Computed values

compound	symmetry	case	method	remark	result
ZnRhCl6	R-3	-	PBEsol+DMFT	-	largest local d moment surviving at long times in the paramagnet 0.304 μB; largest instantaneous d-shell magnetic moment 1.315 μB; quasiparticle mass enhancement 1.184
rhombohedral Mg3La2O6	#160	-	evGW@r2SCAN	-	calculated band gap 3.5 eV
CdHgZn3Se5	Imm2	+1% biaxial strain in the (001) plane	DFT (PBEsol)	-	m_e* 0.05 m0
tetragonal Nb4VRh5	#123	-	DFT (r2SCAN)	-	enthalpy of formation -0.4 eV atom⁻¹
tetragonal YScAl6	#123	with the lattice vectors of YScGa6	N12	-	N(E) within ~0.2 eV of E_F 0.308 states/eV per atom
Cs2Li2RhO4	Immm	+3% biaxial strain in the (001) plane, other dimensions held	DFT (PBEsol)	-	N(E) within ~0.2 eV of E_F 0.376 states/eV per atom; spin polarization near E_F -90.22 %; maximum site-projected spin moment 0.539 μB; strain energy per atom 11.37 meV/atom; average in-plane stress (tensile positive) 4.015 GPa
monoclinic BaLiNiF6	#5	-	hybrid DFT (HSE06)	-	calculated band gap 3.0 eV
monoclinic GeF4	#15	+1% (010) biaxial strain	HSE06+D3	-	calculated direct band gap 8.355 eV; strain energy per atom -0.615 meV/atom; average in-plane stress (tensile positive) 0.159 GPa
La3Cd2Sn4	C2/m	-	DFT (r2SCAN)	-	average of the 3 shortest interatomic distances from the Cd site 2.801 Å
MgZnPb4Sn2Se4S4	Pm	at 8 GPa	DFT (PBEsol)	-	mean atomic volume 22 A^3/atom
orthorhombic Ag2Cu4Pt	#44	ε = +3.6% along [100], all other strain components zero	PET-OMAD-S (machine-learned potential)	-	strain energy per atom 11.08 meV/atom; uniaxial stress (tension positive) 6.883 GPa
cubic NaSrGeNbO6	#216	with the lattice vectors of NaSrSnNbO6	DD-PBE0	-	calculated band gap 4.2 eV
tetragonal ordered Cu4Sn0.5Ge0.5	#89	uniaxial strain ε = +1% along [110]	hybrid DFT (HSE06)	-	N(E) within ~0.2 eV of E_F 0.173 states/eV per atom; strain energy per atom 0.495 meV/atom; uniaxial stress (tension positive) 1.105 GPa
monoclinic CuCo2CrO4	#12	-	PET-OMat-S (machine-learned potential)	-	bulk elastic modulus 156 GPa
RuPt2NiAl4	Cmmm	+1% biaxial strain in the (010) plane	DFT (PBEsol)	-	N(E) within ~0.2 eV of E_F 0.394 states/eV per atom; strain energy per atom 1.377 meV/atom; average in-plane stress (tensile positive) 1.302 GPa
trigonal Nb3Co2PtSi3	#156	-	DFT-LDA	doubtful: it includes the strain energy of another functional's geometry	enthalpy of formation -0.4 eV atom⁻¹